First-principles data

## ScInO in R3̄m
r2SCAN results
net magnetic moment μ: 0.00 μB per atom

## KPrCdZnS4 in P3m1
r2SCAN results
remark: 4f moments left out
net magnetic moment μ: 0.00 μB per atom

## CuFe2O4H in R-3m
r2SCAN+rVV10 results
net magnetic moment μ: 0.00 μB per atom

## BaZnP₂Se₆ in P312
HSE06 results
net magnetic moment μ: 0.00 μB per atom

## Be3In2Te4 in I-4m2
r2SCAN results
net magnetic moment μ: 0.00 μB per atom

## NaReO₄ in Cmcm
r2SCANh results
net magnetic moment μ: 0.00 μB per atom

## La₂ZrTiO₄N₂ in Pc
r2SCAN results
net magnetic moment μ: 0.00 μB per atom

## MgSn₄Te₅ in C2/m
r2SCAN+rVV10 results
net magnetic moment μ: 0.00 μB per atom

## KInBr₂ in Cmcm
HSE06+D3 results
net magnetic moment μ: 0.00 μB per atom

## YCAt in C2/m
r2SCAN+D4 results
net magnetic moment μ: 0.00 μB per atom

## IrSb₂ in P2₁/c
r2SCAN+rVV10 results
net magnetic moment μ: 0.00 μB per atom

## Sc₂OS₂ in Immm
HSE06 results
net magnetic moment μ: 0.00 μB per atom

## VPS₃ in C2/m
r2SCAN+rVV10 results
net magnetic moment μ: 0.00 μB per atom

## LiIr₂Al₄ in R3̄m
r2SCAN results
net magnetic moment μ: 0.00 μB per atom

## Ge₃Te₂Cl₆ in P3̄
r2SCAN+rVV10 results
net magnetic moment μ: 0.00 μB per atom

## Sr6Sn2NF in Fm-3m
r2SCAN+rVV10 results
net magnetic moment μ: 0.00 μB per atom